{"formula": "hexagonal Al2RaO4", "sg": "P6322, No. 182", "xc": "r²SCAN", "modulus of rigidity [GPa]": 48, "Young's modulus E [GPa]": 124}
{"formula": "orthorhombic GaHf3O", "sg": "Cmcm, No. 63", "case": "(1 3 1) surface plane", "xc": "GGA-PBEsol", "surface energy σ [J/m^2]": 1.93}
{"formula": "monoclinic GaInAg2O4", "sg": "C2/m, No. 12", "case": "temperature: 300", "xc": "HSE", "phonon thermal conductivity along c at room temperature from Boltzmann transport calculations with the HSE06 hybrid functional [W/m-K]": 10.65}
{"formula": "trigonal ZnMgCaP2", "sg": "P3m1, No. 156", "xc": "r2SCAN+rVV10", "E_form [eV per atom]": -0.99}
{"formula": "tetragonal Al2CTe", "sg": "I-42d, No. 122", "xc": "HSE", "calculated Eg^dir [eV]": 1.37, "calculated energy gap including spin-orbit interaction [eV]": 1.24, "crystal density [g cm⁻³]": 4.34, "E_hull (compound itself excluded from the hull) [meV/atom]": 99}
{"formula": "monoclinic RuCdO4", "sg": "P2/c, No. 13", "xc": "r²SCAN", "crystal density [g cm⁻³]": 6.24, "E_hull (compound itself excluded from the hull) [meV/atom]": 77, "atomization energy per atom [eV per atom]": 4.16}
{"formula": "hexagonal antiperovskite BiBa3N", "xc": "r2SCAN+rVV10", "crystal density [g cm⁻³]": 6.30, "E_hull (compound itself excluded from the hull) [meV/atom]": -150, "atomization energy per atom [eV per atom]": 3.89}
{"formula": "monoclinic AsTeSe", "sg": "P21/c, No. 14", "xc": "HSE06+D3", "calculated VBM–CBM gap [eV]": 0.29}
{"formula": "orthorhombic VMnO4", "sg": "Imma, No. 74", "xc": "r2SCAN+U", "B0 [GPa]": 129}
{"formula": "zinc-blende GeSi", "sg": "F-43m", "xc": "r²SCAN", "ε∞ (r2SCAN)": 12.95}
{"formula": "orthorhombic Au2PdHf", "sg": "Pmmn, No. 59", "case": "(0 1 1) surface plane", "xc": "r²SCAN", "work function Φ [eV]": 4.83}
{"formula": "orthorhombic NiHoC2", "sg": "Amm2, No. 38", "xc": "r²SCAN", "remark": "4f moments left out", "net spin moment [μB per atom]": 0.00}
{"formula": "cubic Cr2CdTe4", "sg": "Fd-3m, No. 227", "case": "(3 1 1) surface plane", "xc": "r²SCAN", "surface energy σ [J/m^2]": 0.53}
{"formula": "In2Se3", "sg": "Cc", "xc": "r2SCAN+rVV10", "κph,a (300 K, r2SCAN BTE) [W/m-K]": 2.41, "b-axis lattice thermal conductivity at room temperature from the Boltzmann transport equation with r2SCAN [W/m-K]": 1.69, "lattice thermal conductivity along the c axis at room temperature (BTE, r2SCAN) [W/m-K]": 2.71, "κ-weighted median phonon MFP (r2SCAN, BTE, 300 K) [nm]": 46.8, "direction-averaged phonon thermal conductivity of the isotopically pure crystal at room temperature from the Boltzmann transport equation with r2SCAN [W/m-K]": 2.24, "proportion of heat-carrying phonon scattering due to four-phonon interactions in an r2SCAN BTE calculation at room temperature [%]": 17.5, "experimental value": "In2Se3 (α): thermal conductivity = 1.05 W/(m K) (300 K); In2Se3 (β, R-3m): thermal conductivity = 60 W/(m K) (in the basal plane, 35 nm thick layer, micro-Raman with FEA)"}
{"formula": "monoclinic BaCuSe2O6", "sg": "C2/c, No. 15", "case": "temperature: 300, mass of: Ba, mass: 87.6", "xc": "Boltzmann equation in r2SCAN+U, with Ba's mass set to 87.6", "remark": "without scattering by spins", "r2SCAN+U phonon thermal conductivity in the b direction at room temperature from the Boltzmann transport equation with one element's atomic mass changed [W/m-K]": 1.98, "r²SCAN+U Boltzmann transport lattice thermal conductivity κ_lat along c at room temperature with one element assigned a different mass [W/m-K]": 1.62}
{"formula": "cubic Zn3Mo", "sg": "Pm-3m, No. 221", "xc": "r²SCAN", "net spin moment [μB per atom]": 0.00}